First-principles data

zinc-blende AlAs (space group #216) by PET-OMat-S (machine-learned potential) → E_form -0.48 eV/atom [measured: formation enthalpy = -27 kcal/mol, or -0.585 eV/atom]